| Compound | System | Method | Remark | Result |
|---|---|---|---|---|
| Mg+W co-substituted ZrO2 with the tetragonal P42/nmc structure (cation-site fractions: 6.25% Mg, 6.25% W) | stress-free, one quasi-random Zr28Mg2W2O64 cell | r²SCAN+rVV10 | the tetragonal cell is distorted, and is tetragonal only on average | effective coordination number of O 3.0; mean bond length of O 2.105 Å |
| Hf0.5Zr0.5O2 + 3.12 at.% Ba (cation basis), orthorhombic Pbca, antipolar, with 1.56% of O sites empty to balance the dopant charge | clamped to the polar phase's (111) plane at 0% biaxial strain, in its own lowest orientation, one quasi-random Zr16Hf15BaO63 cell | r²SCAN+rVV10 | - | effective coordination number of O 3.3; mean bond length of O 2.139 Å |
| polar orthorhombic (Pca21) HfO2 with Ba on 6.25% of the cation sites and Nb on 12.5% of the cation sites | stress-free, one quasi-random Hf26Nb4Ba2O64 cell | r²SCAN+rVV10 | - | effective coordination number of O 3.2; mean bond length of O 2.119 Å |
| La,Cl-codoped monoclinic Hf0.5Zr0.5O2 (P21/c) with La on 6.25% of cation sites and Cl on 3.12% of anion sites | stress-free, one quasi-random Hf15Zr15La2O62Cl2 cell | r²SCAN+rVV10 | - | effective coordination number of O 3.4; mean bond length of O 2.146 Å; effective coordination number of Cl 3.6; mean bond length of Cl 2.635 Å |
| polar orthorhombic (Pca21) Hf0.5Zr0.5O2 with Mg on 6.25% of the cation sites and compensating vacancies on 3.12% of the O sites | clamped to the polar phase's (001) plane at -2% biaxial strain, in its own lowest orientation, one quasi-random Hf15Zr15Mg2O62 cell | r²SCAN+rVV10 | - | effective coordination number of O 3.4; mean bond length of O 2.124 Å |
| antipolar orthorhombic (Pbca) HfO2 with Y on 12.5% of the cation sites, Ti on 6.25% of the cation sites and compensating vacancies on 3.12% of the O sites | stress-free, one quasi-random Hf26Y4Ti2O62 cell | r²SCAN+rVV10 | - | effective coordination number of O 3.3; mean bond length of O 2.119 Å |
| Hf0.5Zr0.5O2 + 6.25 at.% Na (cation basis), orthorhombic Pbca, antipolar, with 4.69% of O sites empty to balance the dopant charge | stress-free, one quasi-random Hf15Zr15Na2O61 cell | r²SCAN+rVV10 | - | effective coordination number of O 3.4; mean bond length of O 2.131 Å |
| centrosymmetric orthorhombic (Pbcn) HfO2 with Y dopants on 6.25% and Nb dopants on 6.25% of the metal sites | clamped to the polar phase's (001) plane at -2% biaxial strain, in its own lowest orientation, one quasi-random Hf28Y2Nb2O64 cell | r²SCAN+rVV10 | - | effective coordination number of O 2.8; mean bond length of O 2.072 Å |
| antipolar orthorhombic (Pbca) Hf0.25Zr0.75O2 with Gd on 12.5% of the cation sites and compensating vacancies on 3.12% of the O sites | stress-free, one quasi-random Zr21Hf7Gd4O62 cell | r²SCAN+rVV10 | - | effective coordination number of O 3.4; mean bond length of O 2.150 Å |
| antipolar orthorhombic (Pbca) ZrO2 with Zn on 6.25% of the cation sites and Mo on 6.25% of the cation sites | stress-free, one quasi-random Zr28Zn2Mo2O64 cell | r²SCAN+rVV10 | - | effective coordination number of O 3.3; mean bond length of O 2.122 Å |
| Pca21-phase ZrO2 doped with 6.25% La and 6.25% Sc (cation-site basis) and containing 3.12% compensating O vacancies (O-site basis) | stress-free, one quasi-random Zr28La2Sc2O62 cell | r²SCAN+rVV10 | a more distorted form of the stress-free polar phase is lower | effective coordination number of O 3.3; mean bond length of O 2.146 Å |
| Mg+Ta co-substituted ZrO2 with the tetragonal P42/nmc structure (cation-site fractions: 6.25% Mg, 12.5% Ta) | stress-free, one quasi-random Zr26Ta4Mg2O64 cell | r²SCAN+rVV10 | - | effective coordination number of O 3.1; mean bond length of O 2.119 Å |